Relaxed structures from a DFT study of C on Si's site near the interface of nitrided SiO2 on the polar faces of 4H-SiC

They can include metastable forms and reference structures, such as a clean host or a free molecule. Learned potentials proposed many of the starting structures, and made any amorphous part.

A periodic cell (C84H3N13O62Si121, charge -1, net moment 1 μB), relaxed in r2SCAN:
283
Lattice="11.0972 0 0 -0.4268 11.089 0 -0.4669 -0.38 26.8402" pbc="T T T"
O 6.067 5.825 0.248
C 8.024 0.694 0.601
C 2.036 2.081 0.747
C 6.456 7.052 0.708
C 3.339 7.326 0.72
C 10.145 2.966 0.807
C 1.223 5.114 0.846
C 0.291 8.149 0.888
N 8.48 8.928 0.947
N 5.427 9.717 0.926
N 5.02 1.424 0.967
N 7.144 3.544 0.979
N 4.137 4.228 0.969
N 9.27 5.894 0.972
N 2.486 10.321 0.994
N 10.59 11.056 0.96
Si 5.804 4.612 1.316
Si 5.019 8.043 1.321
Si 7.158 10.068 1.323
Si 1.603 0.37 1.411
Si 9.762 1.171 1.357
Si 6.718 1.885 1.378
Si 3.738 2.584 1.4
Si 0.776 3.393 1.425
Si 8.81 4.196 1.412
Si 2.957 5.551 1.412
Si -0.103 6.428 1.381
Si 8.163 7.231 1.365
Si 1.973 8.608 1.376
Si 10.164 9.363 1.377
Si 4.148 10.837 1.422
C 5.876 4.895 3.197
C 5.008 7.858 3.238
C 7.149 10.082 3.241
C 1.601 0.43 3.3
C 9.697 1.188 3.255
C 6.73 1.891 3.27
C 3.722 2.628 3.292
C 0.76 3.384 3.297
C 8.853 4.143 3.285
C 2.898 5.607 3.287
C -0.098 6.345 3.294
C 8.019 7.125 3.267
C 2.054 8.562 3.292
C 10.131 9.334 3.304
C 4.159 10.793 3.31
Si 6.291 0.186 3.918
Si 3.303 0.915 3.936
Si 0.317 1.657 3.904
Si 8.425 2.412 3.896
Si 5.444 3.143 3.879
Si 2.466 3.88 3.915
Si 10.569 4.634 3.903
Si 7.579 5.394 3.868
Si 4.602 6.123 3.863
Si 1.607 6.846 3.9
Si 9.727 7.601 3.908
Si 6.727 8.346 3.873
Si 3.731 9.066 3.919
Si 0.747 9.783 3.912
Si 8.854 10.544 3.901
C 6.289 0.184 5.817
C 3.305 0.918 5.826
C 0.313 1.653 5.8
C 8.425 2.402 5.794
C 5.447 3.148 5.78
C 2.458 3.879 5.804
C 10.561 4.615 5.799
C 7.566 5.371 5.775
C 4.599 6.105 5.774
C 1.604 6.833 5.806
C 9.706 7.58 5.807
C 6.716 8.326 5.788
C 3.734 9.053 5.822
C 0.747 9.782 5.812
C 8.843 10.534 5.803
Si 1.593 0.414 6.417
Si 9.7 1.16 6.409
Si 6.72 1.91 6.417
Si 3.741 2.648 6.411
Si 0.745 3.382 6.408
Si 8.844 4.135 6.393
Si 5.868 4.873 6.405
Si 2.892 5.608 6.405
Si -0.112 6.346 6.407
Si 7.996 7.09 6.41
Si 5.014 7.823 6.419
Si 2.025 8.553 6.434
Si 10.131 9.301 6.421
Si 7.141 10.042 6.426
Si 4.156 10.773 6.44
C 1.591 0.403 8.3
C 9.697 1.146 8.291
C 6.714 1.902 8.315
C 3.745 2.642 8.297
C 0.745 3.375 8.297
C 8.835 4.129 8.278
C 5.859 4.858 8.307
C 2.891 5.599 8.296
C -0.122 6.343 8.294
C 7.991 7.076 8.315
C 5.004 7.807 8.32
C 2.016 8.544 8.338
C 10.128 9.295 8.321
C 7.133 10.028 8.322
C 4.149 10.764 8.337
Si -0.111 -0.07 8.941
Si 7.993 0.665 8.939
Si 5.006 1.403 8.946
Si 2.043 2.117 8.891
Si 10.1 2.878 8.87
Si 7.14 3.631 8.934
Si 4.155 4.363 8.944
Si 1.175 5.13 8.889
Si 9.277 5.839 8.93
Si 6.282 6.578 8.944
Si 8.42 8.803 8.942
Si 3.299 7.312 8.96
Si 0.301 8.055 8.954
Si 5.427 9.524 8.956
Si 2.436 10.269 8.963
C 10.088 2.866 10.725
C 7.991 0.659 10.841
C 4.997 1.392 10.845
C 2.048 2.096 10.757
C 7.142 3.624 10.837
C 1.171 5.132 10.757
C 9.275 5.825 10.839
C 6.277 6.567 10.847
C 8.418 8.802 10.839
C -0.108 -0.069 10.85
C 4.151 4.353 10.859
C 3.284 7.295 10.873
C 0.284 8.043 10.867
C 5.417 9.505 10.86
C 2.425 10.255 10.876
Si 0.735 3.362 11.158
Si 9.71 1.171 11.443
Si 6.704 1.898 11.446
Si 8.868 4.089 11.445
Si 7.991 7.07 11.435
Si 1.59 0.42 11.505
Si 3.707 2.625 11.465
Si 5.864 4.844 11.482
Si 2.85 5.564 11.491
Si -0.118 6.3 11.485
Si 4.988 7.771 11.505
Si 1.988 8.521 11.491
Si 10.121 9.305 11.476
Si 7.124 10.02 11.455
Si 4.142 10.747 11.466
C 0.731 3.346 12.884
C 9.724 1.19 13.349
C 6.685 1.896 13.318
C 7.992 7.07 13.299
C 7.114 10.021 13.343
C 3.684 2.623 13.378
C 8.897 4.066 13.376
C 5.894 4.839 13.402
C 2.823 5.518 13.432
C -0.131 6.269 13.439
C 4.966 7.732 13.438
C 1.967 8.504 13.38
C 10.111 9.327 13.387
C 4.135 10.723 13.357
C 1.586 0.431 13.501
Si 6.257 0.165 13.937
Si 0.357 1.856 13.908
Si 8.403 2.37 13.947
Si 2.211 3.752 13.897
Si -0.376 4.401 13.911
Si 7.646 5.344 13.92
Si 9.671 7.596 13.944
Si 3.681 8.996 13.944
Si 8.807 10.567 13.947
Si 3.328 0.896 14.004
Si 5.418 3.128 13.993
Si 6.699 8.277 13.978
Si 4.544 5.964 14.078
Si 1.563 6.749 14.069
Si 0.712 9.758 14.076
C 0.739 3.318 15.206
O 7.893 5.478 15.539
H 6.72 8.276 15.459
O 3.624 0.952 15.631
O 8.376 2.184 15.591
O 3.473 8.951 15.572
O 8.562 10.738 15.587
N 6.301 0.386 15.682
O 4.52 5.634 15.72
N 9.477 7.79 15.654
N 5.364 3.069 15.755
N 1.615 6.803 15.846
N 0.718 9.433 15.829
Si 7.915 0.735 16.201
Si 5.052 1.426 16.282
H 0.727 3.29 16.296
Si 2.114 8.439 16.299
Si 8.947 6.339 16.408
O 10.313 5.444 16.628
Si 5.001 4.442 16.745
Si 10.451 8.769 16.689
Si 0.567 6.244 17.117
O 6.152 5.096 17.684
O 8.209 6.781 17.748
O -0.008 7.658 17.706
O 7.885 0.8 17.786
O 2.553 8.401 17.832
O 9.707 9.647 17.824
O 4.908 1.431 17.896
O 3.952 3.858 17.889
O 1.084 5.582 18.518
Si 6.884 6.268 18.51
O 5.907 7.546 18.704
O 0.257 0.58 18.791
Si 3.992 2.476 18.759
O 2.488 1.905 18.91
Si 9.979 10.415 19.213
Si 7.576 0.266 19.272
O 6.002 10.203 19.305
Si 2.421 8.778 19.385
O 2.046 10.353 19.437
Si 1.686 0.682 19.556
Si 5.495 8.712 19.752
O 8.545 10.772 19.796
O 7.479 5.665 19.869
Si 0.679 6.24 19.975
O 3.905 8.666 20.012
O 1.367 7.735 20.07
O 7.321 1.577 20.172
O 4.596 2.54 20.245
O 10.149 6.05 20.273
O -0.399 9.762 20.547
Si 8.756 5.335 20.805
O 8.875 3.704 20.869
O 1.333 0.86 21.142
O 6.208 8.306 21.136
O 1.434 5.418 21.154
Si 7.865 2.534 21.374
Si 5.095 2.327 21.766
Si 0.178 10.642 21.814
O 6.474 3.17 21.932
O 8.203 5.806 22.245
O 7.591 10.251 22.161
O 5.347 0.795 22.254
O 8.589 1.663 22.526
Si 6.607 9.031 22.509
O 3.933 2.83 22.736
O 1.272 9.903 22.737
O 10.495 -0.061 22.788
Si 1.255 5.454 22.752
Si 8.932 0.161 23.038
O -0.341 5.476 23.078
O 5.323 9.558 23.309
O 1.835 4.124 23.432
O 7.347 7.991 23.448
O 2.041 6.683 23.475
Si 7.591 6.427 23.587
Si 5.252 -0.042 23.655
Si 3.206 3.508 23.98
O 6.096 5.836 23.992
O 3.745 -0.232 24.138
Si 1.868 10.17 24.233
O 4.226 4.739 24.423
C 5.573 4.673 24.407
O 8.589 -0.206 24.59
Si 10.187 5.661 24.6
O 6.202 3.707 24.721
O 8.747 6.367 24.694
O 6.139 0.629 24.843
Si 1.722 7.178 25.003
O 1.801 8.774 25
O 1.467 0.119 25.122
O 2.721 2.476 25.118
O -0.007 2.085 25.228
O 8.327 2.138 25.34
O 9.908 4.262 25.304
O 0.258 6.524 25.294
Si 7.609 0.688 25.559
Si 1.462 1.614 25.725
Si 9.739 2.756 25.819
O 2.811 6.693 26.108
H 0.788 4.712 26.596

A periodic cell (C84H3N13O62Si121), relaxed in r2SCAN:
283
Lattice="11.0972 0 0 -0.4268 11.089 0 -0.4669 -0.38 26.8402" pbc="T T T"
O 6.067 5.875 0.324
C 8.022 0.699 0.59
C 2.034 2.085 0.737
C 3.334 7.331 0.707
C 10.144 2.968 0.802
C 1.227 5.112 0.84
C 6.45 7.039 0.795
C 0.29 8.148 0.927
N 8.47 8.922 0.927
N 5.422 9.723 0.911
N 10.585 11.059 0.946
N 5.018 1.429 0.958
N 7.141 3.55 0.974
N 4.143 4.236 0.962
N 9.274 5.897 0.974
N 2.485 10.325 0.986
Si 4.987 8.077 1.333
Si 7.151 10.081 1.316
Si 1.6 0.378 1.405
Si 9.755 1.179 1.351
Si 6.717 1.883 1.372
Si 3.733 2.585 1.394
Si 0.776 3.388 1.423
Si 8.812 4.187 1.415
Si 5.799 4.582 1.351
Si 2.957 5.552 1.414
Si -0.102 6.395 1.389
Si 8.197 7.236 1.388
Si 1.999 8.624 1.38
Si 10.146 9.388 1.365
Si 4.144 10.851 1.414
C 9.696 1.184 3.245
C 5.874 4.887 3.205
C 5.01 7.849 3.232
C 7.147 10.079 3.229
C 1.597 0.427 3.289
C 6.729 1.889 3.262
C 3.72 2.626 3.284
C 0.759 3.382 3.292
C 8.851 4.139 3.281
C 2.897 5.605 3.283
C -0.098 6.343 3.289
C 8.008 7.118 3.27
C 2.05 8.557 3.284
C 10.129 9.322 3.286
C 4.158 10.792 3.298
Si 6.29 0.185 3.917
Si 3.299 0.914 3.933
Si 0.315 1.654 3.904
Si 8.424 2.406 3.897
Si 5.44 3.131 3.887
Si 2.464 3.875 3.917
Si 10.568 4.625 3.906
Si 7.577 5.38 3.88
Si 4.596 6.114 3.872
Si 1.609 6.839 3.905
Si 9.728 7.594 3.914
Si 6.724 8.349 3.879
Si 3.728 9.07 3.92
Si 0.746 9.784 3.91
Si 8.85 10.544 3.896
C 6.289 0.18 5.81
C 3.303 0.914 5.818
C 0.312 1.65 5.793
C 8.424 2.397 5.789
C 5.446 3.142 5.778
C 2.457 3.876 5.8
C 10.56 4.612 5.794
C 7.565 5.367 5.774
C 4.598 6.102 5.772
C 1.603 6.83 5.801
C 9.706 7.576 5.801
C 6.714 8.323 5.783
C 3.733 9.05 5.813
C 0.745 9.777 5.803
C 8.843 10.528 5.792
Si 1.592 0.411 6.417
Si 9.7 1.156 6.409
Si 6.72 1.905 6.421
Si 3.739 2.644 6.415
Si 0.744 3.378 6.41
Si 8.844 4.13 6.397
Si 5.866 4.868 6.411
Si 2.891 5.603 6.409
Si -0.113 6.341 6.412
Si 7.994 7.086 6.415
Si 5.012 7.819 6.423
Si 2.023 8.549 6.436
Si 10.13 9.298 6.424
Si 7.14 10.039 6.427
Si 4.155 10.772 6.441
C 1.59 0.399 8.294
C 9.696 1.141 8.286
C 6.713 1.898 8.311
C 3.743 2.638 8.294
C 0.743 3.372 8.293
C 8.834 4.125 8.275
C 5.858 4.855 8.304
C 2.89 5.596 8.293
C -0.123 6.34 8.291
C 7.99 7.073 8.311
C 5.003 7.805 8.315
C 2.015 8.541 8.333
C 10.127 9.292 8.316
C 7.132 10.025 8.317
C 4.148 10.76 8.331
Si -0.112 -0.073 8.943
Si 7.992 0.662 8.941
Si 5.005 1.4 8.948
Si 2.041 2.113 8.892
Si 10.099 2.874 8.871
Si 7.139 3.627 8.936
Si 4.154 4.359 8.947
Si 1.174 5.127 8.891
Si 9.276 5.835 8.933
Si 6.28 6.575 8.946
Si 8.419 8.8 8.943
Si 3.297 7.309 8.961
Si 0.299 8.052 8.956
Si 5.426 9.522 8.957
Si 2.435 10.266 8.964
C 10.088 2.862 10.722
C -0.109 -0.072 10.847
C 7.99 0.656 10.837
C 4.996 1.389 10.842
C 2.047 2.093 10.754
C 7.141 3.621 10.835
C 1.17 5.129 10.754
C 9.274 5.822 10.836
C 6.276 6.564 10.844
C 8.417 8.799 10.835
C 4.149 4.35 10.857
C 3.283 7.293 10.87
C 0.283 8.04 10.864
C 5.416 9.502 10.856
C 2.424 10.253 10.872
Si 0.734 3.359 11.158
Si 9.71 1.168 11.445
Si 6.703 1.895 11.447
Si 8.867 4.086 11.447
Si 7.99 7.067 11.436
Si 1.589 0.417 11.507
Si 3.705 2.622 11.466
Si 5.863 4.841 11.483
Si 2.849 5.561 11.493
Si -0.119 6.297 11.488
Si 4.987 7.769 11.506
Si 1.987 8.518 11.492
Si 10.12 9.302 11.477
Si 7.123 10.018 11.457
Si 4.141 10.745 11.467
C 0.73 3.344 12.883
C 9.724 1.187 13.347
C 6.685 1.894 13.316
C 7.991 7.068 13.297
C 7.113 10.018 13.341
C 3.683 2.621 13.375
C 8.897 4.063 13.373
C 5.893 4.837 13.4
C 2.822 5.516 13.429
C -0.132 6.267 13.438
C 4.965 7.73 13.435
C 1.966 8.502 13.376
C 10.11 9.325 13.384
C 4.135 10.721 13.355
C 1.586 0.429 13.497
Si 6.257 0.164 13.939
Si 0.357 1.854 13.908
Si 8.402 2.368 13.946
Si 2.211 3.75 13.896
Si -0.376 4.399 13.911
Si 7.646 5.342 13.919
Si 9.669 7.594 13.945
Si 3.68 8.994 13.943
Si 8.805 10.565 13.947
Si 3.327 0.894 14.004
Si 5.417 3.126 13.994
Si 6.698 8.275 13.978
Si 4.543 5.962 14.077
Si 1.563 6.748 14.069
Si 0.71 9.756 14.075
C 0.739 3.315 15.205
O 7.894 5.475 15.537
H 6.718 8.274 15.459
O 3.624 0.95 15.63
O 8.376 2.183 15.589
O 3.471 8.951 15.569
O 8.561 10.737 15.586
N 6.301 0.386 15.682
O 4.52 5.633 15.717
N 9.475 7.788 15.652
N 5.362 3.068 15.754
N 1.618 6.805 15.844
N 0.715 9.433 15.827
Si 7.915 0.735 16.203
Si 5.051 1.426 16.283
H 0.726 3.287 16.294
Si 2.113 8.442 16.299
Si 8.949 6.335 16.407
O 10.317 5.441 16.62
Si 5.001 4.442 16.744
Si 10.448 8.768 16.689
Si 0.569 6.243 17.114
O 6.153 5.097 17.681
O -0.008 7.656 17.704
O 7.885 0.802 17.787
O 8.217 6.771 17.751
O 2.55 8.413 17.832
O 9.702 9.644 17.823
O 4.908 1.433 17.898
O 3.952 3.86 17.889
O 1.086 5.582 18.516
Si 6.886 6.267 18.506
O 5.916 7.549 18.702
O 0.272 0.57 18.786
Si 3.997 2.481 18.761
O 2.495 1.91 18.929
Si 9.984 10.413 19.21
Si 7.583 0.269 19.274
O 6.012 10.204 19.312
Si 2.428 8.78 19.387
O 2.06 10.356 19.459
Si 1.693 0.682 19.562
Si 5.502 8.712 19.75
O 8.556 10.786 19.801
O 7.473 5.665 19.872
Si 0.68 6.246 19.967
O 3.912 8.661 20.011
O 1.373 7.736 20.071
O 7.322 1.578 20.18
O 4.611 2.556 20.246
O 10.15 6.055 20.271
O -0.397 9.754 20.544
Si 8.758 5.338 20.793
O 8.88 3.709 20.869
O 1.326 0.857 21.147
O 6.209 8.305 21.14
O 1.426 5.42 21.153
Si 7.877 2.535 21.375
Si 5.108 2.322 21.761
Si 0.181 10.631 21.808
O 6.488 3.158 21.959
O 5.344 0.783 22.241
O 8.22 5.812 22.243
O 7.582 10.266 22.162
O 8.619 1.668 22.523
Si 6.609 9.036 22.506
O 3.952 2.819 22.748
Si 1.253 5.452 22.746
O 1.28 9.896 22.735
O 10.503 -0.089 22.798
Si 8.942 0.162 23.03
O -0.336 5.486 23.104
O 5.33 9.555 23.324
O 1.84 4.124 23.423
O 7.365 8.004 23.447
O 2.03 6.683 23.483
Si 5.253 -0.042 23.645
Si 7.595 6.437 23.57
Si 3.212 3.512 23.97
O 6.087 5.857 23.964
O 3.75 -0.232 24.148
Si 1.872 10.176 24.225
C 5.573 4.705 24.415
O 4.225 4.752 24.412
O 8.597 -0.191 24.589
Si 10.181 5.681 24.613
O 8.728 6.359 24.704
O 6.138 0.646 24.832
O 6.21 3.769 24.799
Si 1.713 7.192 24.995
O 1.799 8.785 25.015
O 1.469 0.126 25.119
O 2.721 2.493 25.123
O -0.01 2.092 25.221
O 8.322 2.159 25.34
O 9.93 4.285 25.339
O 0.231 6.58 25.324
Si 7.608 0.704 25.538
Si 1.463 1.622 25.71
Si 9.74 2.767 25.81
O 2.805 6.697 26.104
H 0.788 4.709 26.59

A periodic cell (C84H3N13O62Si121, charge +2), relaxed in r2SCAN:
283
Lattice="11.0972 0 0 -0.4268 11.089 0 -0.4669 -0.38 26.8402" pbc="T T T"
O 5.817 7.145 0.226
C 8.008 0.68 0.539
C 2.059 2.07 0.708
C 3.233 7.339 0.707
C 0.184 7.948 0.666
C 10.176 2.914 0.786
C 1.265 5.057 0.846
C 6.606 6.303 0.808
N 5.016 1.413 0.916
N 7.166 3.538 0.946
N 4.229 4.299 0.941
N 8.381 8.773 0.877
N 5.369 9.678 0.866
N 2.442 10.273 0.928
N 10.558 10.972 0.887
N 9.348 5.782 0.994
Si 9.75 1.126 1.314
Si 4.847 8.085 1.313
Si 1.944 8.591 1.327
Si 10.055 9.303 1.294
Si 7.114 10.02 1.262
Si 1.58 0.344 1.365
Si 6.714 1.859 1.355
Si 3.769 2.604 1.368
Si 0.799 3.333 1.425
Si 8.845 4.094 1.435
Si 5.895 4.636 1.41
Si 2.973 5.531 1.429
Si 8.228 7.064 1.412
Si 4.112 10.838 1.378
Si -0.085 6.24 1.47
C 1.586 0.394 3.246
C 9.698 1.137 3.209
C 6.726 1.855 3.237
C 5.016 7.797 3.156
C 1.998 8.511 3.216
C 10.139 9.247 3.199
C 7.14 10.035 3.173
C 3.726 2.61 3.252
C 0.767 3.343 3.284
C 8.858 4.084 3.288
C 5.887 4.84 3.267
C 2.905 5.577 3.281
C -0.089 6.293 3.311
C 8.005 7.054 3.265
C 4.139 10.761 3.252
Si 6.725 8.312 3.85
Si 6.283 0.147 3.887
Si 3.288 0.89 3.906
Si 0.311 1.616 3.892
Si 8.424 2.351 3.896
Si 5.438 3.084 3.898
Si 2.468 3.841 3.919
Si 10.572 4.565 3.927
Si 7.589 5.323 3.917
Si 4.602 6.073 3.885
Si 1.613 6.799 3.914
Si 9.729 7.55 3.91
Si 3.707 9.037 3.869
Si 0.731 9.756 3.88
Si 8.851 10.496 3.851
C 6.708 8.287 5.749
C 8.846 10.486 5.747
C 6.285 0.144 5.776
C 3.297 0.886 5.787
C 0.31 1.616 5.774
C 8.423 2.357 5.778
C 5.444 3.104 5.777
C 2.459 3.846 5.791
C 10.561 4.576 5.796
C 7.571 5.329 5.788
C 4.597 6.073 5.767
C 1.602 6.8 5.792
C 9.701 7.543 5.784
C 3.722 9.012 5.762
C 0.737 9.745 5.767
Si 1.588 0.381 6.407
Si 9.7 1.117 6.399
Si 6.719 1.866 6.419
Si 3.735 2.612 6.416
Si 0.747 3.343 6.414
Si 8.846 4.088 6.41
Si 5.865 4.833 6.419
Si 2.89 5.573 6.415
Si -0.114 6.308 6.415
Si 7.99 7.055 6.417
Si 5.007 7.791 6.412
Si 2.016 8.522 6.426
Si 10.127 9.268 6.415
Si 7.139 10.004 6.407
Si 4.149 10.74 6.417
C 1.589 0.372 8.278
C 9.696 1.111 8.271
C 6.711 1.869 8.3
C 3.74 2.612 8.287
C 0.743 3.344 8.286
C 8.834 4.096 8.274
C 5.855 4.83 8.3
C 2.887 5.571 8.287
C -0.126 6.316 8.283
C 7.988 7.051 8.302
C 4.999 7.785 8.298
C 2.013 8.52 8.316
C 10.125 9.267 8.301
C 7.133 9.999 8.293
C 4.144 10.733 8.305
Si -0.112 -0.099 8.941
Si 7.992 0.635 8.936
Si 5.003 1.373 8.943
Si 2.039 2.086 8.893
Si 10.099 2.845 8.872
Si 7.137 3.6 8.938
Si 1.171 5.102 8.894
Si 9.274 5.811 8.936
Si 6.278 6.554 8.944
Si 8.418 8.778 8.942
Si 5.425 9.502 8.947
Si 4.151 4.335 8.951
Si 3.295 7.288 8.959
Si 0.298 8.029 8.956
Si 2.435 10.243 8.96
C 10.087 2.843 10.717
C -0.108 -0.091 10.842
C 7.989 0.639 10.829
C 4.994 1.371 10.834
C 2.045 2.075 10.75
C 7.139 3.604 10.828
C 1.166 5.114 10.752
C 9.272 5.807 10.834
C 6.276 6.552 10.836
C 8.416 8.785 10.831
C 5.415 9.49 10.844
C 4.147 4.335 10.854
C 3.281 7.278 10.862
C 0.281 8.024 10.861
C 2.424 10.235 10.867
Si 0.732 3.341 11.16
Si 9.709 1.15 11.445
Si 6.701 1.878 11.447
Si 8.865 4.07 11.447
Si 7.99 7.054 11.443
Si 1.59 0.4 11.511
Si 3.705 2.606 11.468
Si 5.865 4.828 11.481
Si 2.845 5.548 11.496
Si -0.122 6.283 11.497
Si 4.986 7.759 11.499
Si 1.985 8.501 11.498
Si 10.119 9.286 11.484
Si 7.121 10.005 11.459
Si 4.14 10.731 11.47
C 0.731 3.335 12.884
C 9.723 1.176 13.342
C 6.682 1.888 13.314
C 7.993 7.064 13.306
C 7.109 10.014 13.344
C 3.685 2.614 13.374
C 8.896 4.056 13.369
C 5.898 4.836 13.392
C 2.821 5.509 13.433
C 4.964 7.729 13.42
C 1.963 8.489 13.384
C 10.109 9.316 13.393
C 4.133 10.714 13.36
C 1.588 0.42 13.501
C -0.135 6.259 13.452
Si 0.355 1.844 13.909
Si 8.403 2.362 13.94
Si 2.211 3.741 13.899
Si -0.378 4.388 13.914
Si 7.651 5.337 13.93
Si 3.678 8.986 13.946
Si 6.252 0.163 13.951
Si 3.33 0.891 14.015
Si 5.419 3.131 13.991
Si 9.668 7.59 13.971
Si 6.694 8.27 13.979
Si 8.803 10.557 13.952
Si 4.548 5.97 14.057
Si 1.559 6.734 14.095
Si 0.712 9.747 14.086
C 0.733 3.306 15.205
O 7.912 5.47 15.55
H 6.704 8.266 15.46
O 3.634 0.971 15.641
O 8.385 2.187 15.581
O 3.475 8.936 15.572
O 8.557 10.734 15.591
N 6.298 0.407 15.696
O 4.546 5.688 15.699
N 9.479 7.79 15.687
N 5.371 3.104 15.752
N 0.723 9.428 15.839
N 1.609 6.792 15.881
Si 7.921 0.746 16.2
Si 5.057 1.465 16.295
H 0.719 3.28 16.294
Si 2.119 8.432 16.31
Si 8.955 6.329 16.44
Si 4.995 4.494 16.724
O 10.324 5.445 16.688
Si 10.453 8.789 16.719
Si 0.568 6.256 17.183
O 6.103 5.151 17.725
O -0.008 7.683 17.746
O 7.907 0.832 17.785
O 3.884 3.931 17.815
O 8.214 6.75 17.79
O 2.567 8.395 17.845
O 4.909 1.522 17.917
O 9.753 9.705 17.864
Si 6.852 6.324 18.532
O 1.046 5.64 18.639
Si 3.987 2.597 18.736
O 5.936 7.651 18.712
O 0.267 0.666 18.887
O 2.521 1.978 18.997
Si 7.602 0.362 19.284
Si 9.995 10.48 19.255
Si 2.437 8.83 19.376
O 6.016 10.31 19.378
O 2.05 10.4 19.393
Si 1.724 0.732 19.594
O 8.987 -0.231 19.838
Si 5.504 8.804 19.76
O 7.382 5.765 19.956
Si 0.595 6.384 20.039
O 3.915 8.745 20.026
O 7.365 1.719 20.141
O 1.386 7.821 20.122
O 4.628 2.853 20.201
O 10.049 6.253 20.27
O -0.393 9.812 20.603
Si 8.717 5.472 20.808
O 8.927 3.851 20.907
O 1.454 0.849 21.21
O 6.182 8.385 21.174
Si 7.911 2.658 21.347
O 1.129 5.621 21.388
Si 5.142 2.638 21.7
O 6.561 3.39 21.926
Si 0.232 10.663 21.853
O 5.44 1.102 22.135
O 7.716 10.216 22.225
O 8.299 5.956 22.32
O 8.595 1.722 22.489
Si 6.577 9.133 22.525
O 4.001 3.192 22.722
O 10.572 0.044 22.832
O 1.292 9.882 22.823
Si 8.998 0.241 23.015
Si 1.158 5.768 22.975
O 5.319 9.839 23.245
Si 5.308 0.274 23.514
O 2.191 6.925 23.456
O 1.768 4.39 23.564
Si 7.567 6.506 23.607
O 7.09 8.011 23.556
O -0.248 6.107 23.697
O 3.745 0.286 23.841
Si 3.129 3.665 23.96
O 6.174 5.536 23.972
Si 2.112 10.364 24.134
C 4.97 5.807 24.301
O 4.579 7.03 24.35
O 8.628 -0.048 24.588
O 4.174 4.853 24.646
Si 2.959 7.488 24.724
O 6.164 0.887 24.766
O 2.79 9.061 24.844
O 8.486 6.382 24.908
O 2.7 2.587 25.069
Si 10.047 6.005 25.107
O 1.609 0.118 25.151
O 0.006 2.133 25.191
O 8.318 2.331 25.332
Si 7.623 0.842 25.504
O 10.013 4.424 25.455
Si 1.482 1.647 25.68
Si 9.781 2.861 25.808
O 2.665 6.747 26.117
O -0.329 7.127 26.086
H 0.826 4.683 26.595
